{"formula": "an N vacancy near the interface of pseudomorphic Al0.5Ga0.5N on GaN(0001)", "case": "6.1 Å into the GaN from interface 2, the N face, (000-1), of GaN against Al0.5Ga0.5N, at a site bonded to 4 Ga", "xc": "HSE06", "remark": "one site in one model; a metastable level; this method missed its lab check", "transition level above valence band of Al0.5Ga0.5N (+2/+1) [eV]": 0.65, "transition level below conduction band of Al0.5Ga0.5N (+2/+1) [eV]": 3.50}